First-principles data

the reaction Ru(chd)(CO)3* + O* → Ru(cyclo[CH2CHCHCHCHCH])(CO)3* + OH* on Ru(10-11), chd: 1,3-cyclohexadiene | rev-vdW-DF2 (remark: this method missed its lab check; a lower path, on which other bonds change too, may exist) | activation barrier with respect to the separately adsorbed reactants 1.55 eV
*CH3CCH + *O → *CH2CCH + *OH on Mo(110) | rev-vdW-DF2 (remark: this method missed its lab check) | activation barrier with respect to the separately adsorbed reactants 1.72 eV